tungsten molybdenum tin sulfide (WMo2SnS8) [Pm, No. 6], ultrathin sheet, 1-layer slab
functional: r²SCAN+D3(BJ)
remark: doubtful
work function: 5.84 eV